Simulation summary

Compound; Space group; Method; Magnetic anisotropy constant [MJ/m³]; Magnetic anisotropy energy [meV per magnetic atom]; Magnetic anisotropy field [T]; Magnetic hardness parameter; Bound on the energy product [kJ/m³]; Spin magnetisation [T]
YMg3Co8; R3m; r²SCAN + SOC; 0.32; 0.041; 0.93; 0.74; 144; 0.85